Computed values

With rev-vdW-DF2, we obtain for HfPtSe4 (P2/m, No. 10) an a of 6.022 angstrom, a lattice parameter b of 3.755 angstrom, a c-axis lattice parameter of 6.149 angstrom, a crystallographic density D_x of 8.238 g/cc, a mean nearest-neighbor separation of 2.584 angstrom and a lattice parameter β (conventional cell) of 91.94 deg.

With LDA, we obtain for InN3Y2 (P-3m1, No. 164) (-1% [0001] uniaxial strain) an a of 3.387 angstrom, a c-axis lattice parameter of 16.12 angstrom, a crystallographic density D_x of 6.939 g/cc, a mean nearest-neighbor separation of 2.367 angstrom, a minimum distance from Y to its nearest neighbors of 2.352 angstrom and a distance from yttrium to the furthest atom in its first coordination sphere of 2.401 angstrom.